DFT results

The reaction [CH3O3S]* + Mo(CO)6 → [CH3O3S]Mo(CO)5* + CO at a full inhibitor layer of methanesulfonic acid (bound by MeSO3H + OH* → CH3SO3* + H2O; 3.4 per nm²), less one molecule per cell, on amorphous SiO2 with 4.1 OH per nm² (1.45 nm² cell) was studied in r²SCAN+rVV10 (remark: one patch of a glass that a learned potential made; the slab has a lower form), where its Bader atomic charge of the O atom taking part in the reaction, at the transition state equals -1.39 e, its Bader atomic charge of the Mo atom taking part in the reaction, at the transition state equals 1.43 e and its Bader atomic charge of the C atom taking part in the reaction, at the transition state equals 1.18 e.

Within r²SCAN+rVV10, the reaction MoCl5 → MoCl4* + Cl* at a full inhibitor layer of acetic acid (bound by AcOH + OH* → C2H3O2* + H2O; 6.7 per nm²), less one molecule per cell, on a-HfO₂ (6.7 OH/nm²) (1.19 nm² supercell) (remark: an unconfirmed saddle; one patch of a glass that a learned potential made) is found to have a Bader atomic charge of the O atom taking part in the reaction, at the transition state of -1.24 e, a Bader atomic charge of the Hf atom taking part in the reaction, at the transition state of 2.71 e, a Bader atomic charge of the Mo atom taking part in the reaction, at the transition state of 2.22 e and a Bader atomic charge of the Cl atom taking part in the reaction, at the transition state of -0.51 e.

Within r²SCAN+rVV10, the reaction O-H* + SiMe2(tBu)(NMe2) → O-SiMe2(tBu)* + HNMe2 (SiMe2(tBu)(NMe2) = (tert-butyl)(dimethylamino)dimethylsilane) on amorphous Al2O3 with 7.2 OH per nm² (1.11 nm² cell) (remark: one patch of a glass that a learned potential made; the saddle may be that of another motion; the slab has a lower form) is found to have a Bader atomic charge of the O atom taking part in the reaction, at the transition state of -1.69 e, a Bader atomic charge of the H atom taking part in the reaction, at the transition state of 0.43 e, a Bader atomic charge of the Si atom taking part in the reaction, at the transition state of 2.91 e and a Bader atomic charge of the N atom taking part in the reaction, at the transition state of -1.19 e.